non-crystalline In–Ga–Zn oxide with [In]:[Ga]:[Zn] = 4:1:1, In atom (bonded to 6 O at 2.06 to 2.36 Å), non-defective cell, melt-quench realization 3 / r²SCAN with semicore states (remark: such values missed their lab check, which had only other elements; a learned potential made the glass) / quadrupole coupling C_Q of ¹¹⁵In: -178 MHz
beta-Si3N4 (0001) surface bearing 6.0 NH2 and 6.0 NH per nm², etch step (*N)2(*NH)SiF + CH2F2(g) → (*N)2SiF2 + *NH(CH2F) (CH2F2 breaking the Si-N back bond (to *NH)), cell area 1.50 nm² / ωB97M-V//r²SCAN+rVV10 (remark: r2SCAN+rVV10 missed its lab check on barriers) / activation barrier (from the adsorbed state): 4.10 eV / transition-state energy (relative to the separated reactants): 3.81 eV / overall barrier (largest rise from any state to a later one): 4.10 eV
isolated system of one neutral potassium atom and one neutral iodine atom, unrestricted formalism, lowest electronic state obtained / scalar-relativistic r²SCAN / expectation value of S² (1.2 Å apart): 2.00 / expectation value of S² (1.3 Å apart): 2.00 / expectation value of S² (1.4 Å apart): 0.00 / expectation value of S² (1.5 Å apart): 0.00 / expectation value of S² (1.6 Å apart): 0.00 / expectation value of S² (1.8 Å apart): 0.00
zincite (ZnO), C at the Zn position (C_{Zn}), q = +2, C displaced from the lattice site after relaxation / r²SCAN (remark: rough, as an atom is too loosely held to be harmonic) / on-site force constant of C (softest direction): 19.8 eV/Å² / on-site force constant of C (intermediate direction): 59.8 eV/Å² / on-site force constant of C (stiffest direction): 60.6 eV/Å²